Computed values

- MoF₆ on an otherwise clean Ni(111) surface, non-dissociative adsorption, θ = 1.20 nm⁻²: rev-vdW-DF2 shortest adsorbate–surface F–Ni distance 2.06 angstrom